Hg3Te2S (Imm2, no. 44)
functional: r2SCAN+rVV10
crystallographic density Dx: 7.83 g/cc
decomposition energy (negative if stable): 29 meV per atom
cohesive energy: 1.88 eV per atom
Fermi-level density of states: 0.01 per eV per atom

MgIn2GeN4 (Pmn21, no. 31), temperature: 300
functional: r2SCAN+rVV10
r2SCAN-BTE phonon thermal conductivity at 300 K, maximised over all directions: 52.70 W/mK
average LTC at 300 K excluding isotope scattering, from r2SCAN Boltzmann transport calculations: 47.94 W/mK
four-phonon contribution to the total scattering rate of heat-carrying phonons at 300 K (BTE, r2SCAN): 3.4 %
mean free path above which phonons carry half of the heat at 300 K (Boltzmann transport, r²SCAN): 346.5 nm
κph,a (300 K, r2SCAN BTE): 52.70 W/mK
lattice thermal conductivity along the b axis at 300 K (BTE, r2SCAN): 43.14 W/mK